Calculated properties

According to DFT (LDA), Pt3TeSe5 in R3 (remark: doubtful: it includes the strain energy of another functional's geometry) has an energy of mixing from PtSe2 and PtTe2 in the P-3m1 structure of 13.37 meV/atom.